r2SCAN run on Ge2RhSiSr [I4mm], neutral Rh self-interstitial (Rh(i)), 25 atoms per supercell, pure elements as reference finished: defect formation enthalpy ΔH_f = 0.84 eV
OFR2 run on RuPtO4 [P21/c], neutral O vacancy (next to 2 Pt and 1 Ru), 24-atom cell, from the pure elements (remark: doubtful: it includes the strain energy of another functional's geometry) finished: defect formation enthalpy ΔH_f = 2.52 eV
r2SCAN run on MgRh3Ti2 [P4/mmm], neutral Ti vacancy (V(Ti)), 24 atoms per supercell, pure elements as reference finished: defect formation enthalpy ΔH_f = 2.38 eV
r2SCAN run on Pb2Se5Sn4Te [P3m1], neutral Pb self-interstitial (Pb(i)), 36 atoms per supercell, pure elements as reference (remark: doubtful: a label or description may not fit the structure that was computed) finished: defect formation enthalpy ΔH_f = 1.83 eV